{"compound": "Li2TlMnBr6", "space_group": "R-3", "method": "r²SCAN+U+rVV10", "electron density of states mass [m_e]": 1.3, "effective density of conduction states at 300 K [per cm³]": 3.6e+19, "distance to the next conduction band of its spin [eV]": 0.01, "hole mass [m_e]": 5.0, "hole density of states mass [m_e]": 3.9, "effective density of valence states at 300 K [per cm³]": 1.9e+20}
{"compound": "C10H8ClN3O2", "space_group": "P-1", "method": "r²SCAN+rVV10", "electron density of states mass [m_e]": 10, "effective density of conduction states at 300 K [per cm³]": 8.4e+20, "distance to the next conduction band [eV]": 0.22, "hole mass [m_e]": 5.9, "hole density of states mass [m_e]": 8.1, "effective density of valence states at 300 K [per cm³]": 5.8e+20}
{"compound": "Rb4Nb2Si8O23", "space_group": "P-1", "method": "r2SCAN", "electron density of states mass [m_e]": 14, "effective density of conduction states at 300 K [per cm³]": 1.4e+21, "distance to the next conduction band [eV]": 0.00, "hole mass [m_e]": 17, "hole density of states mass [m_e]": 8.8, "effective density of valence states at 300 K [per cm³]": 6.5e+20}
{"compound": "BaMn(CO3)2", "space_group": "R-3", "method": "r²SCAN+U", "electron density of states mass [m_e]": 1.1, "effective density of conduction states at 300 K [per cm³]": 2.8e+19, "distance to the next conduction band of its spin [eV]": 0.22, "hole mass [m_e]": 2.8, "hole density of states mass [m_e]": 5.5, "effective density of valence states at 300 K [per cm³]": 3.3e+20}
{"compound": "Cs2LiCuCl4", "space_group": "Fddd", "method": "r²SCAN+rVV10", "electron density of states mass [m_e]": 0.41, "effective density of conduction states at 300 K [per cm³]": 6.6e+18, "distance to the next conduction band [eV]": 0.94, "hole mass [m_e]": 9.1, "hole density of states mass [m_e]": 11, "effective density of valence states at 300 K [per cm³]": 9.7e+20}
{"compound": "UO2(O2)·4H2O", "space_group": "C2/c", "method": "r²SCAN+rVV10", "electron density of states mass [m_e]": 22, "effective density of conduction states at 300 K [per cm³]": 2.7e+21, "distance to the next conduction band [eV]": 0.00, "hole mass [m_e]": 24, "hole density of states mass [m_e]": 21, "effective density of valence states at 300 K [per cm³]": 2.5e+21}
{"compound": "AgV3O8", "space_group": "P2_1/m", "method": "r2SCAN", "electron density of states mass [m_e]": 5.3, "effective density of conduction states at 300 K [per cm³]": 3.1e+20, "distance to the next conduction band [eV]": 0.01, "hole mass [m_e]": 7.0, "hole density of states mass [m_e]": 12, "effective density of valence states at 300 K [per cm³]": 1e+21}
{"compound": "SrAs2S4", "space_group": "Cc", "method": "r²SCAN+rVV10", "electron density of states mass [m_e]": 3.1, "effective density of conduction states at 300 K [per cm³]": 1.4e+20, "distance to the next conduction band [eV]": 0.22, "hole mass [m_e]": 1.1, "hole density of states mass [m_e]": 2.7, "effective density of valence states at 300 K [per cm³]": 1.1e+20}
{"compound": "KSbP2S6", "space_group": "P2_1", "method": "r2SCAN", "electron density of states mass [m_e]": 4.5, "effective density of conduction states at 300 K [per cm³]": 2.4e+20, "distance to the next conduction band [eV]": 0.15, "hole mass [m_e]": 2.1, "hole density of states mass [m_e]": 1.8, "effective density of valence states at 300 K [per cm³]": 6.3e+19}
{"compound": "CaMg5P4", "space_group": "P-3m1", "method": "r2SCAN", "electron density of states mass [m_e]": 2.2, "effective density of conduction states at 300 K [per cm³]": 8.3e+19, "distance to the next conduction band [eV]": 0.38, "hole mass [m_e]": 0.45, "hole density of states mass [m_e]": 0.66, "effective density of valence states at 300 K [per cm³]": 1.3e+19}
{"compound": "ordered SI0.5Cl0.5", "space_group": "P-1", "method": "r²SCAN+rVV10", "electron density of states mass [m_e]": 3.8, "effective density of conduction states at 300 K [per cm³]": 1.9e+20, "distance to the next conduction band [eV]": 0.47, "hole mass [m_e]": 1.7, "hole density of states mass [m_e]": 2.9, "effective density of valence states at 300 K [per cm³]": 1.2e+20}
{"compound": "Rb3ErY2Se6", "space_group": "C2/m", "method": "r²SCAN+rVV10", "electron density of states mass [m_e]": 1.3, "effective density of conduction states at 300 K [per cm³]": 3.9e+19, "distance to the next conduction band [eV]": 0.32, "hole mass [m_e]": 0.74, "hole density of states mass [m_e]": 1.4, "effective density of valence states at 300 K [per cm³]": 4.3e+19}
{"compound": "C26H28CoN6O8", "space_group": "P-1", "method": "r²SCAN+rVV10", "electron density of states mass [m_e]": 5.0, "effective density of conduction states at 300 K [per cm³]": 2.8e+20, "distance to the next conduction band of its spin [eV]": 0.00, "distance to the conduction bottom of the other spin [eV]": 0.06, "hole density of states mass [m_e]": 11, "effective density of valence states at 300 K [per cm³]": 9.2e+20}
{"compound": "rutile (TiO2)", "method": "r2SCAN", "electron density of states mass [m_e]": 2.4, "effective density of conduction states at 300 K [per cm³]": 9.2e+19, "distance to the next conduction band [eV]": 0.00, "hole mass [m_e]": 2.1, "hole density of states mass [m_e]": 2.4, "effective density of valence states at 300 K [per cm³]": 9.1e+19, "measured": "TiO2 (anatase, I41/amd): hole mass = 0.8 m_e (298 K)"}
{"compound": "Li2ZrWN4", "space_group": "Pmn2_1", "method": "r2SCAN", "electron density of states mass [m_e]": 2.6, "effective density of conduction states at 300 K [per cm³]": 1.1e+20, "distance to the next conduction band [eV]": 0.17, "hole mass [m_e]": 1.7, "hole density of states mass [m_e]": 4.6, "effective density of valence states at 300 K [per cm³]": 2.5e+20}
{"compound": "RbAg2FeF8", "space_group": "P-1", "method": "r²SCAN+U", "electron density of states mass [m_e]": 7.0, "effective density of conduction states at 300 K [per cm³]": 4.6e+20, "distance to the next conduction band of its spin [eV]": 0.14, "hole mass [m_e]": 3.6, "hole density of states mass [m_e]": 5.5, "effective density of valence states at 300 K [per cm³]": 3.3e+20}